Task: estimate the HSE06 result for the Si_C–B_C pair in 4H-carborundum (most favourable atomic arrangement for each defect charge) (remark: not checked against measurements).
Answer: relaxation volume in charge state 0 19.1 Å³, strain derivative of the formation energy in charge state 0 under tensile biaxial strain in the (001) plane -431 meV/%, dE_f/dε for uniaxial stress ∥ [100] (ε > 0 in tension, q = 0, min. over orientations) -222 meV/% and maximum ∂E_form/∂ε over orientations, uniaxial tension along [100] with lateral relaxation, charge state 0 -77 meV/%